DFT results

PBEsol run on Al3P2As [P3m1, No. 156] finished: orientationally averaged electronic relative permittivity ε_r,∞ = 8.798, polarization-averaged long-wavelength refractive index = 2.966, birefringence Δn (n_e − n_o) = -0.002
PBE run on Tl2AuInCl6 [P-3m1] finished: E_form = -0.85 eV atom⁻¹
PET-OMat-S (machine-learned potential) run on PdNi3Ge4 [Pm, No. 6], external pressure of 10 GPa finished: average volume per atom = 13.5 Å3/atom
LDA run on ordered Zr0.75Ti0.25N [Imma, No. 74] finished: electronic density of states near the Fermi level (within about 0.4 eV) = 0.389 states/eV per atom